DFT results

At the GGA-PBE level, NiFeP2S2 (P21) shows a magnetic moment of 0.0 Bohr magnetons per atom.
At the r²SCAN level, SrNi₂P₂ (No. 139) shows a magnetic moment of 0.0 Bohr magnetons per atom.
At the r²SCAN level, TlCr₅Te₈ (No. 12) shows a magnetic moment of 1.1 Bohr magnetons per atom.
According to r²SCAN, CdAsO2F (P4/nmm) has a magnetic moment of 0.0 Bohr magnetons per atom.
At the r²SCAN level, DyPt2Al (P63/mmc) (remark: 4f moments left out) shows a magnetic moment of 0.0 Bohr magnetons per atom.
At the r²SCAN+rVV10 level, VAs₂ (No. 71) shows a magnetic moment of 0.0 Bohr magnetons per atom.
At the r²SCAN level, MgCdB₂O₅ (No. 7) shows a magnetic moment of 0.0 Bohr magnetons per atom.
At the r²SCAN level, LiNbCo2H6 (Fm-3m) shows a magnetic moment of 0.1 Bohr magnetons per atom.
At the GGA-PBE level, CsUO₂(PO₄) (No. 129) shows a magnetic moment of 0.0 Bohr magnetons per atom.
According to r²SCAN+D4, XeO₂F₂ (No. 42) has a magnetic moment of 0.0 Bohr magnetons per atom.
According to r²SCAN, Li₂RuSbO₆ (No. 34) has a magnetic moment of 0.0 Bohr magnetons per atom.
At the r²SCAN+U level, NiSc₇Cl₁₂ (No. 148) (remark: the magnetic order is undecided) shows a magnetic moment of 0.1 Bohr magnetons per atom.